vacant O site near the boundary between non-crystalline Al₂O₃ and non-crystalline In₃GaZn₂O₈, mixed Al/In coordination (2 Al, 1 In), 2.0 Å inside a-Al₂O₃ from interface 1 / hybrid DFT (HSE06) (remark: one site in one model; one charge is only metastable; a nearby site is lower; a lower state of another sort isn't counted; includes a wider rearrangement of the stack; not converged with the cell's size; a lower structure may be missing; this method missed its lab check) / (+2/+1) charge transition level above the a-In₃GaZn₂O₈ VBM 3.25 eV / trap depth below the conduction band of amorphous In₃GaZn₂O₈, +2/+1 transition -0.98 eV / (+2/+1) charge transition level above the a-Al₂O₃ VBM 3.17 eV / trap depth below the conduction band of amorphous Al₂O₃, +2/+1 transition 2.27 eV / (+2/0) charge transition level above the a-In₃GaZn₂O₈ VBM 2.72 eV / trap depth below the conduction band of amorphous In₃GaZn₂O₈, +2/0 transition -0.46 eV
vacant O site near the boundary between non-crystalline HfO₂ and non-crystalline In₃GaZn₂O₈, z = 0.5 Å into amorphous In₃GaZn₂O₈, with z = 0 at interface 2 / TASK (remark: one site in one model; a metastable level in HSE06; the glass itself may hold the carrier; the same calculation in HSE06 missed its lab check) / (+1/0) charge transition level above the a-In₃GaZn₂O₈ VBM 1.50 eV